Computed values

Crystal; Symmetry; Case; Functional; Remark; Result
low-cristobalite SiO2(101) carrying 4.9 single silanol (≡Si–OH) sites per nm²; -; "etch step (*O)SiF3 + HCl(g) + H2O(g) → *OH + H2O(g) + SiClF3(g) (HCl breaking the last Si-O back bond, with H2O as the proton's relay; once the site has reacted with 2 HF), computational cell spanning 1.63 nm² in the surface plane"; HSE06-D3(BJ)//r2SCAN+rVV10 with a CCSD(T) cluster correction; "r2SCAN+rVV10 missed its lab check on barriers; a higher saddle may lie on the way; a proton is already shared or passed in the adsorbed state; the saddle covers only a later part of the step; the saddle may be that of another motion"; "activation barrier (from the adsorbed state) 1.18 eV; overall barrier (largest rise from any state to a later one, desorption included) 1.54 eV"
monoclinic zirconium oxide; -; O_i-Nb_Zr, charge -1, atom: Zr with 8 O at 2.07 to 2.39 Å, 2.2 Å from the defect; r2SCAN ΔSCF; such values missed their lab check, which had only other elements; "core-level Zr 3d binding-energy shift (relative to the perfect crystal) 0.02 eV; initial-state part of the Zr 3d shift (relative to the perfect crystal) 0.17 eV; final-state (screening) part of the Zr 3d shift (relative to the perfect crystal) -0.15 eV"
zinc-blende aluminum monophosphide; -; phosphorus vacancies, q = +1; r2SCAN + T-matrix; "not checked against measurements; the defect's scattering is probably a little low; a charged defect's resonance can depend on the cell's size; a lower structure may have been missed; this charge state may not be the stable one; rough, as an atom is too loosely held to be harmonic"; lowest resonant phonon-scattering frequency (sharp or broad, from the scattering phase shifts) 2.1 THz
titanium trialuminide; No. 139; point defect Os_Al, most stable of the symmetry-inequivalent sites, chemical-potential limits from the pure elements or the onset of spontaneous vacancies, other compounds neglected; optB86b-vdW on r2SCAN geometries; not checked against measurements; "solution energy (Ti-rich, Os from bulk Os) 0.01 eV; solution energy (Al-rich, Os from bulk Os) 0.54 eV"